Simulation summary

NO adlayer on Si-terminated NiSi<sub>2</sub>(111), simulation cell of 1.15 nm² in the surface plane by rev-vdW-DF2 (remark: not checked against measurements; the surface itself rearranges; at best metastable in rev-vdW-DF2; lies above a mixture of thinner and denser layers in rev-vdW-DF2) → average adsorption energy per adsorbate at a coverage of 9.5 nm⁻² (negative if bound) -1.84 eV, average adsorption energy per adsorbate at a coverage of 11.3 nm⁻² (negative if bound) -1.81 eV, average adsorption energy per adsorbate at a coverage of 12.2 nm⁻² (negative if bound) -1.64 eV
NO(ads) on θ-phase CuAl<sub>2</sub>(001), Al termination, simulation cell of 1.46 nm² in the surface plane by optB88-vdW//rev-vdW-DF2 (remark: not checked against measurements; lies above a mixture of thinner and denser layers in rev-vdW-DF2) → average adsorption energy per adsorbate at a coverage of 2.7 nm⁻² (negative if bound) -3.47 eV
NH<sub>3</sub> adlayer on Al-terminated Al<sub>3</sub>Ta(110), simulation cell of 1.4 nm² in the surface plane by rev-vdW-DF2 (remark: not checked against measurements) → average adsorption energy per adsorbate at a coverage of 0.7 nm⁻² (negative if bound) -0.86 eV, average adsorption energy per adsorbate at a coverage of 2.9 nm⁻² (negative if bound) -0.72 eV, average adsorption energy per adsorbate at a coverage of 4.3 nm⁻² (negative if bound) -0.65 eV, average adsorption energy per adsorbate at a coverage of 5.7 nm⁻² (negative if bound) -0.55 eV
an adlayer of NO on Pt(111), 1.29 nm² cell by rev-vdW-DF2 → average adsorption energy per adsorbate at a coverage of 12.4 nm⁻² (negative if bound) -1.43 eV
Zn adatom layer on the (0001) face of cobalt, simulation cell of 0.85 nm² in the surface plane by r2SCAN+rVV10//rev-vdW-DF2 (remark: not checked against measurements; its magnetic state may differ from rev-vdW-DF2's) → average adsorption energy per adsorbate at a coverage of 11.8 nm⁻² (negative if bound) -2.01 eV, average adsorption energy per adsorbate at a coverage of 14.1 nm⁻² (negative if bound) -2.04 eV, average adsorption energy per adsorbate at a coverage of 16.5 nm⁻² (negative if bound) -2.09 eV, average adsorption energy per adsorbate at a coverage of 18.8 nm⁻² (negative if bound) -2.18 eV
an adlayer of NH3 on Si-terminated Mo5Si3(110), 1.01 nm² cell by rev-vdW-DF2 (remark: not checked against measurements) → average adsorption energy per adsorbate at a coverage of 1.0 nm⁻² (negative if bound) -0.92 eV, average adsorption energy per adsorbate at a coverage of 2.0 nm⁻² (negative if bound) -0.87 eV, average adsorption energy per adsorbate at a coverage of 3.0 nm⁻² (negative if bound) -0.82 eV, average adsorption energy per adsorbate at a coverage of 4.0 nm⁻² (negative if bound) -0.63 eV, average adsorption energy per adsorbate at a coverage of 5.0 nm⁻² (negative if bound) -0.48 eV
Zn adatom layer on the (110) face of molybdenum, simulation cell of 1.12 nm² in the surface plane by optB88-vdW//rev-vdW-DF2 (remark: not checked against measurements) → average adsorption energy per adsorbate at a coverage of 0.9 nm⁻² (negative if bound) -1.45 eV, average adsorption energy per adsorbate at a coverage of 14.3 nm⁻² (negative if bound) -1.74 eV, average adsorption energy per adsorbate at a coverage of 18.7 nm⁻² (negative if bound) -1.50 eV
C<sub>2</sub>H<sub>4</sub>/Rh(211), simulation cell of 1.07 nm² in the surface plane by rev-vdW-DF2 → average adsorption energy per adsorbate at a coverage of 6.6 nm⁻² (negative if bound) -1.06 eV
adsorbed C<sub>6</sub>H<sub>6</sub> on the Ru/Si-terminated (110) surface of CsCl-type RuSi, simulation cell of 0.97 nm² in the surface plane by rev-vdW-DF2 (remark: not checked against measurements) → average adsorption energy per adsorbate at a coverage of 1.0 nm⁻² (negative if bound) -0.74 eV, average adsorption energy per adsorbate at a coverage of 2.1 nm⁻² (negative if bound) -0.60 eV
CO adsorbed on Ni-terminated δ-Ni<sub>2</sub>Si(100) (axes b < a < c), simulation cell of 1.05 nm² in the surface plane by RPBE//rev-vdW-DF2 (remark: not checked against measurements) → average adsorption energy per adsorbate at a coverage of 1.0 nm⁻² (negative if bound) -1.50 eV, average adsorption energy per adsorbate at a coverage of 3.8 nm⁻² (negative if bound) -1.51 eV, average adsorption energy per adsorbate at a coverage of 5.7 nm⁻² (negative if bound) -1.37 eV, average adsorption energy per adsorbate at a coverage of 7.6 nm⁻² (negative if bound) -1.29 eV, average adsorption energy per adsorbate at a coverage of 8.6 nm⁻² (negative if bound) -1.09 eV, average adsorption energy per adsorbate at a coverage of 9.6 nm⁻² (negative if bound) -0.93 eV
CO adlayer on Si-terminated Mo<sub>3</sub>Si(110), simulation cell of 1.35 nm² in the surface plane by r2SCAN+rVV10//rev-vdW-DF2 (remark: not checked against measurements) → average adsorption energy per adsorbate at a coverage of 0.7 nm⁻² (negative if bound) -1.72 eV, average adsorption energy per adsorbate at a coverage of 3.0 nm⁻² (negative if bound) -1.74 eV, average adsorption energy per adsorbate at a coverage of 5.9 nm⁻² (negative if bound) -1.71 eV, average adsorption energy per adsorbate at a coverage of 11.8 nm⁻² (negative if bound) -1.21 eV
an adlayer of C2H4 on Si-terminated MnP-type RhSi(011) (axes b < a < c), 1.58 nm² cell by optB88-vdW//rev-vdW-DF2 (remark: not checked against measurements) → average adsorption energy per adsorbate at a coverage of 0.6 nm⁻² (negative if bound) -1.08 eV, average adsorption energy per adsorbate at a coverage of 4.4 nm⁻² (negative if bound) -1.01 eV, average adsorption energy per adsorbate at a coverage of 5.1 nm⁻² (negative if bound) -1.03 eV
an adlayer of N(CH3)3 on Ru(0001), 1.02 nm² cell by rev-vdW-DF2 → average adsorption energy per adsorbate at a coverage of 1.0 nm⁻² (negative if bound) -1.30 eV, average adsorption energy per adsorbate at a coverage of 2.0 nm⁻² (negative if bound) -1.10 eV, average adsorption energy per adsorbate at a coverage of 2.9 nm⁻² (negative if bound) -0.93 eV
NO-covered Co/Si-terminated CoSi<sub>2</sub>(110), simulation cell of 1.21 nm² in the surface plane by optB88-vdW//rev-vdW-DF2 (remark: not checked against measurements; the surface itself rearranges; at best metastable in rev-vdW-DF2; a forced packing, past saturation) → average adsorption energy per adsorbate at a coverage of 13.2 nm⁻² (negative if bound) -1.37 eV
PF<sub>3</sub>-covered Ni/Si-terminated NiSi(111), simulation cell of 1.16 nm² in the surface plane by r2SCAN+rVV10//rev-vdW-DF2 (remark: not checked against measurements) → average adsorption energy per adsorbate at a coverage of 0.9 nm⁻² (negative if bound) -1.15 eV, average adsorption energy per adsorbate at a coverage of 1.7 nm⁻² (negative if bound) -1.12 eV, average adsorption energy per adsorbate at a coverage of 2.6 nm⁻² (negative if bound) -1.11 eV, average adsorption energy per adsorbate at a coverage of 3.5 nm⁻² (negative if bound) -1.04 eV, average adsorption energy per adsorbate at a coverage of 4.3 nm⁻² (negative if bound) -0.94 eV, average adsorption energy per adsorbate at a coverage of 5.2 nm⁻² (negative if bound) -0.82 eV
CH<sub>3</sub>-covered N/Ti-terminated TiN(100), simulation cell of 1.07 nm² in the surface plane by rev-vdW-DF2 (remark: not checked against measurements) → average adsorption energy per adsorbate at a coverage of 9.3 nm⁻² (negative if bound) -1.44 eV, average adsorption energy per adsorbate at a coverage of 10.2 nm⁻² (negative if bound) -1.28 eV
adlayer of chd on Al-terminated RuAl(100), 1.07 nm² cell, chd: 1,3-cyclohexadiene by optB88-vdW//rev-vdW-DF2 (remark: not checked against measurements) → average adsorption energy per adsorbate at a coverage of 0.9 nm⁻² (negative if bound) -1.82 eV, average adsorption energy per adsorbate at a coverage of 1.9 nm⁻² (negative if bound) -1.87 eV, average adsorption energy per adsorbate at a coverage of 2.8 nm⁻² (negative if bound) -1.88 eV
AlF-covered Al/Rh-terminated RhAl(110), simulation cell of 1.01 nm² in the surface plane by RPBE//rev-vdW-DF2 (remark: not checked against measurements) → average adsorption energy per adsorbate at a coverage of 1.0 nm⁻² (negative if bound) -2.60 eV, average adsorption energy per adsorbate at a coverage of 4.0 nm⁻² (negative if bound) -2.60 eV, average adsorption energy per adsorbate at a coverage of 5.9 nm⁻² (negative if bound) -2.49 eV, average adsorption energy per adsorbate at a coverage of 7.9 nm⁻² (negative if bound) -2.42 eV, average adsorption energy per adsorbate at a coverage of 9.9 nm⁻² (negative if bound) -2.27 eV, average adsorption energy per adsorbate at a coverage of 10.9 nm⁻² (negative if bound) -2.14 eV
Si-terminated hexagonal MoSi<sub>2</sub>(10-11) with an adsorbed layer of CO, simulation cell of 1.07 nm² in the surface plane by rev-vdW-DF2 (remark: not checked against measurements; the surface itself rearranges; at best metastable in rev-vdW-DF2) → average adsorption energy per adsorbate at a coverage of 13.1 nm⁻² (negative if bound) -0.56 eV
P(CH<sub>3</sub>)<sub>3</sub>/Cu(111), simulation cell of 0.9 nm² in the surface plane by rev-vdW-DF2 → average adsorption energy per adsorbate at a coverage of 1.1 nm⁻² (negative if bound) -1.46 eV, average adsorption energy per adsorbate at a coverage of 2.2 nm⁻² (negative if bound) -1.31 eV, average adsorption energy per adsorbate at a coverage of 3.3 nm⁻² (negative if bound) -1.08 eV
an adlayer of CH3 on Si/Ti-terminated Ti5Si3(0001), 1.44 nm² cell by RPBE//rev-vdW-DF2 (remark: not checked against measurements; the surface itself rearranges; at best metastable in rev-vdW-DF2; its magnetic state may differ from rev-vdW-DF2's; the program warned about an electronic state) → average adsorption energy per adsorbate at a coverage of 12.5 nm⁻² (negative if bound) -0.70 eV
NO-covered Al/Ni-terminated NiAl(110), simulation cell of 0.94 nm² in the surface plane by rev-vdW-DF2 (remark: not checked against measurements) → average adsorption energy per adsorbate at a coverage of 17.0 nm⁻² (negative if bound) -1.19 eV
CO-covered Al/Co-terminated CoAl(110), simulation cell of 0.91 nm² in the surface plane by RPBE//rev-vdW-DF2 (remark: not checked against measurements) → average adsorption energy per adsorbate at a coverage of 1.1 nm⁻² (negative if bound) -1.90 eV, average adsorption energy per adsorbate at a coverage of 6.6 nm⁻² (negative if bound) -1.79 eV, average adsorption energy per adsorbate at a coverage of 8.8 nm⁻² (negative if bound) -1.61 eV, average adsorption energy per adsorbate at a coverage of 9.9 nm⁻² (negative if bound) -1.39 eV, average adsorption energy per adsorbate at a coverage of 11.0 nm⁻² (negative if bound) -1.20 eV, average adsorption energy per adsorbate at a coverage of 13.2 nm⁻² (negative if bound) -0.89 eV
AlF/Ir(111), simulation cell of 1.03 nm² in the surface plane by optB88-vdW//rev-vdW-DF2 (remark: not checked against measurements) → average adsorption energy per adsorbate at a coverage of 1.0 nm⁻² (negative if bound) -3.34 eV, average adsorption energy per adsorbate at a coverage of 3.9 nm⁻² (negative if bound) -3.60 eV, average adsorption energy per adsorbate at a coverage of 7.8 nm⁻² (negative if bound) -3.55 eV, average adsorption energy per adsorbate at a coverage of 11.6 nm⁻² (negative if bound) -3.37 eV, average adsorption energy per adsorbate at a coverage of 12.6 nm⁻² (negative if bound) -3.23 eV, average adsorption energy per adsorbate at a coverage of 13.6 nm⁻² (negative if bound) -3.13 eV
an adlayer of NO on Al-terminated γ-TiAl(110), 1.37 nm² cell by RPBE//rev-vdW-DF2 (remark: not checked against measurements) → average adsorption energy per adsorbate at a coverage of 0.7 nm⁻² (negative if bound) -2.85 eV, average adsorption energy per adsorbate at a coverage of 2.9 nm⁻² (negative if bound) -2.64 eV
an adlayer of NH3 on Si-terminated IrSi(011) (axes b < a < c), 1.57 nm² cell by RPBE//rev-vdW-DF2 (remark: not checked against measurements; the program warned about an electronic state) → average adsorption energy per adsorbate at a coverage of 5.1 nm⁻² (negative if bound) -0.31 eV
CH<sub>3</sub>-covered Al/Sc-terminated Al<sub>3</sub>Sc(111), simulation cell of 1.16 nm² in the surface plane by rev-vdW-DF2 (remark: not checked against measurements; at best metastable in rev-vdW-DF2; a forced packing, past saturation) → average adsorption energy per adsorbate at a coverage of 11.2 nm⁻² (negative if bound) -1.59 eV
AlCl/W(110), simulation cell of 1.14 nm² in the surface plane by RPBE//rev-vdW-DF2 (remark: not checked against measurements; lies above a mixture of thinner and denser layers in rev-vdW-DF2) → average adsorption energy per adsorbate at a coverage of 3.5 nm⁻² (negative if bound) -2.55 eV, average adsorption energy per adsorbate at a coverage of 5.3 nm⁻² (negative if bound) -2.57 eV, average adsorption energy per adsorbate at a coverage of 11.4 nm⁻² (negative if bound) -2.07 eV
C<sub>6</sub>H<sub>6</sub> adlayer on Al-terminated Al<sub>3</sub>Ti(110), simulation cell of 1.87 nm² in the surface plane by rev-vdW-DF2 (remark: not checked against measurements; at best metastable in rev-vdW-DF2; a forced packing, past saturation) → average adsorption energy per adsorbate at a coverage of 4.3 nm⁻² (negative if bound) 1.01 eV
NO adsorbate layer on the Si termination of TiSi(210) (axis convention b < c < a), simulation cell of 0.97 nm² in the surface plane by RPBE//rev-vdW-DF2 (remark: not checked against measurements; the surface itself rearranges; at best metastable in rev-vdW-DF2) → average adsorption energy per adsorbate at a coverage of 12.3 nm⁻² (negative if bound) -1.28 eV
CH<sub>3</sub>(ads) on tetragonal WSi<sub>2</sub>(112), Si termination, simulation cell of 1.24 nm² in the surface plane by optB88-vdW//rev-vdW-DF2 (remark: not checked against measurements) → average adsorption energy per adsorbate at a coverage of 0.8 nm⁻² (negative if bound) -2.87 eV, average adsorption energy per adsorbate at a coverage of 3.2 nm⁻² (negative if bound) -2.82 eV, average adsorption energy per adsorbate at a coverage of 4.8 nm⁻² (negative if bound) -2.77 eV
an adlayer of CH3 on Al/Ir-terminated IrAl(110), 1.02 nm² cell by rev-vdW-DF2 (remark: not checked against measurements; the surface itself rearranges; at best metastable in rev-vdW-DF2; a forced packing, past saturation) → average adsorption energy per adsorbate at a coverage of 13.7 nm⁻² (negative if bound) -0.99 eV